Computed values

- KCrS$_{2}$ (10-10) surface (P-3m1), thickness t = 12.4 Å: r2SCAN meta-GGA VBM depth below vacuum 4.15 eV
- VPO$_{5}$, neutral vanadium vacancy defect in a sheet, 28 atoms per supercell: GGA-PBEsol total magnetization of the cell 1 Bohr magnetons, max. atomic spin moment m$_{s}$ 0.283 Bohr magnetons
- InAlPSb (P3m1): HSE06 hybrid DFT C33 131.8 GPa, C44 26.33 GPa, ν (Hill average) 0.272, Vickers hardness (empirical model) 4.796 GPa
- Sr$_{2}$TeBr$_{2}$ (R-3m), two-dimensional crystal, 1-layer slab: r2SCAN+D3(BJ) conduction band minimum below the vacuum level 2.78 eV